First-principles data

- θ-CuAl₂ (112)[11̄0] STGB with interstitial H, solute concentration per unit boundary area: 1.21 nm⁻²: LAK + Landauer transport (remark: the same calculation in r2SCAN missed its lab check on pure metals' clean boundaries; may include another fault beside the boundary; a lower structure may exist; may not be converged) specific resistance added to the clean boundary's 0.059 fΩ m², specific resistance 0.671 fΩ m², mean electron reflection probability 39.6 %, Landauer conductance per area 0.5890 ×10¹⁵ S/m²
- gas-phase ion-pair formation e⁻ + Al(OMe)2 → Al(OMe)⁺ + OCH3⁻ + e⁻: r²SCAN-D4//ωB97X-D3(BJ) (remark: not checked against measurements) thermochemical threshold energy at 0 K 9.90 eV
- gas-phase reaction ZnMe(iPr) → ZnHMe + propene: r²SCAN-D4//PBE0-D3(BJ) (remark: not checked against measurements) reaction enthalpy at 298 K 84.6 kJ/mol
- Σ57 (227)[1-10] symmetric tilt grain boundary in CsCl-type RhAl: r²SCAN (remark: not checked against measurements) grain boundary energy 1.561 J/m², excess volume per area 0.43 Å
- N_O in amorphous In-Ga-Zn-O (In:Ga:Zn = 1:4:1), site: O, original bonds: O–Ga 1.80 Å, O–Ga 1.81 Å, O–Ga 2.03 Å: DD-PBE0 (remark: a learned potential made the glass; not checked against measurements, and a related check on crystals missed; a single hole may be bound too weakly; one site in one model) transition level below conduction band (0/-1) 1.02 eV, transition level above valence band (0/-1) 2.94 eV
- RuO₄ adsorption on TiN(111) carrying a complete O overlayer in the positions of the next N plane, undissociated, 1.08 molecules/nm²: rev-vdW-DF2 (remark: not checked against measurements; an idealized termination; a bond of the surface opens) adsorption energy (negative if bound) -2.44 eV
- cubic diindium trioxide, Al at the In position (Al_In), charge 0, on the In site with 6 O at 2.18 Å, atom: In with 6 O at 2.17 to 2.20 Å, 5.1 Å from the defect: PBEsol ΔSCF on r²SCAN geometries (remark: such values missed their lab check, which had only other elements) core-level In 3d binding-energy shift (relative to the same site in the perfect crystal) 0.04 eV, core-level In 3d binding-energy shift (relative to the mean over In's sites in the perfect crystal) 0.00 eV
- an isolated pair of neutral Li and Os atoms, lowest electronic state found, head-on collision, by centre-of-mass energy: scalar-relativistic r²SCAN (remark: not checked against measurements) distance of closest approach (at 300 eV) 0.535 Å, distance of closest approach (at 1000 eV) 0.3516 Å, distance of closest approach (at 3000 eV) 0.2206 Å